GGA-PBEsol predicts that CdZnO2 (P3m1) (-1% uniaxial strain along [0001]) has an energy relative to the unstrained cell of 0.532 meV/atom and a uniaxial stress, positive in tension of -1.118 GPa.